SnZn$_{3}$Y$_{2}$ in Pmm2; r²SCAN; plasma frequency: 4.39 eV; rms band velocity at the Fermi level: 4.93 ×10⁵ m/s; electrical resistivity times electron MFP: 13.8 ×10⁻¹⁶ Ω m²; min. plasma freq.: 3.88 eV; largest principal value of ω$_{p}$: 5.26 eV; product of resistivity and electron mean free path along the most favourable axis: 9.48 ×10⁻¹⁶ Ω m²
Ir$_{2}$CeSi in I4$_{1}$/amd; r²SCAN; plasma frequency: 1.54 eV; rms band velocity at the Fermi level: 1.45 ×10⁵ m/s; electrical resistivity times electron MFP: 35.7 ×10⁻¹⁶ Ω m²; min. plasma freq.: 0.78 eV; largest principal value of ω$_{p}$: 1.80 eV; product of resistivity and electron mean free path along the most favourable axis: 26.4 ×10⁻¹⁶ Ω m²
InV$_{4}$GeC$_{2}$ in P$\bar{6}$m2; r²SCAN; plasma frequency: 3.39 eV; rms band velocity at the Fermi level: 3.33 ×10⁵ m/s; electrical resistivity times electron MFP: 15.5 ×10⁻¹⁶ Ω m²; min. plasma freq.: 2.25 eV; largest principal value of ω$_{p}$: 3.83 eV; product of resistivity and electron mean free path along the most favourable axis: 12.4 ×10⁻¹⁶ Ω m²
Cu$_{3}$GeCl$_{2}$F$_{6}$ in C2/m; r2SCAN+U; plasma frequency: 0.69 eV; rms band velocity at the Fermi level: 1.18 ×10⁵ m/s; electrical resistivity times electron MFP: 138 ×10⁻¹⁶ Ω m²; min. plasma freq.: 0.36 eV; largest principal value of ω$_{p}$: 0.99 eV; product of resistivity and electron mean free path along the most favourable axis: 80.0 ×10⁻¹⁶ Ω m²